Calculated properties

PBEsol ΔSCF on r2SCAN+rVV10 geometries run on hydroxylated monoclinic HfO2 (-111) facet with 2.3 terminal OH and 2.3 μ-OH groups per nm², Hf atom (in C2H6HfO2; bonded to 2 O, and to 3 O of the surface) of the adsorbed product of the step O-H* + O-Hf(OMe)3* → (O)2Hf(OMe)2* + MeOH (earlier: Hf(OMe)4 monomer binds at O-H and loses OMe as MeOH), coverage 0.76 per nm² (remark: its lab check passed, but had no case like this; its calibration, in a metal, may not carry over; the product may have lower forms; less sure for a transition metal in a compound) finished: Hf 4f7/2 XPS binding energy referred to the vacuum level of the surface before adsorption and calibrated to a single measured peak = 20.75 eV
PBEsol ΔSCF on r2SCAN+rVV10 geometries run on α-cristobalite SiO2(101) with 4.9 Q³ silanols/nm², Hf atom (in C2H5Cl2HfO2; bonded to 2 O and 2 Cl, and to 2 O of the surface) of the adsorbed product of the step O-HfCl3* + glycol → O-HfCl2(OCH2CH2OH)* + HCl (earlier: HfCl4 binds at O-H and loses Cl as HCl), coverage 0.61 per nm² (remark: its lab check passed, but had no case like this; its calibration, in a metal, may not carry over; the product may have lower forms; less sure for a transition metal in a compound) finished: Hf 4f7/2 XPS binding energy referred to the vacuum level of the surface before adsorption and calibrated to a single measured peak = 22.53 eV